Simulation summary

compound; space group; case; method; remark; surface formation energy [J/m²]
CuSnSb(1 1 0) surface; F-43m, #216; thickness t = 6.9 Å; DFT-r2SCAN; -; 0.40
Pt2PdCu3; P4/mmm; (110) surface, 7.7 Å film; r²SCAN+SOC; doubtful: it includes the strain energy of another functional's geometry; 1.89
VMnAl2(1 1 0) surface; F-43m, #216; thickness t = 12.4 Å; r²SCAN+rVV10; doubtful; 1.39
Ti3Zn2Ga(1 0 0) surface; Cmmm, #65; thickness t = 4.0 Å; DFT (LDA); doubtful: it includes the strain energy of another functional's geometry; 1.99
C40 TiSi2; P6222; (0001) surface, 8.7 Å film; DFT-r2SCAN; -; 1.89
TaPd3(1 0 0) surface; Pmmn, #59; thickness t = 11.3 Å; HISS; doubtful: it includes the strain energy of another functional's geometry; 1.91
Hf6PtSe2(10-10) surface; P-62m, #189; thickness t = 6.4 Å; DFT-PBEsol; -; 1.39
Ca2LaCu; P4mm; (110) surface, 10.2 Å film; DFT-HSE06; doubtful: it includes the strain energy of another functional's geometry; 0.56
Co5Pd3(11-20) surface; P3m1, #156; thickness t = 3.9 Å; DFT-PBEsol; -; 2.34
Fe2GeSi; P4/mmm; (110) surface, 7.9 Å film; PET-OMat-S (machine-learned potential); -; 1.17
Pb4SSeTe2(0 1 0) surface; Cm, #8; thickness t = 8.8 Å; PET-OMAD-S (machine-learned potential); -; 0.31
BaPdAg2In4; R-3m; (10-10) surface, 4.0 Å film; optPBE-vdW; doubtful: it includes the strain energy of another functional's geometry; 0.71
CeCoSb2(1 0 0) surface; P4/nmm, #129; thickness t = 8.6 Å; DFT-PBEsol; -; 1.01
Mg2Zn2Al(1 0 0) surface; P4/mbm, #127; thickness t = 13.2 Å; HSEsol; doubtful: it includes the strain energy of another functional's geometry; 1.07
L21 ScNi2Ga(1 1 0) surface; -; thickness t = 6.3 Å; DFT-PBEsol; -; 1.58
Pd3Se2(0001) surface; R32, #155; thickness t = 5.2 Å; DFT-PBEsol; -; 1.15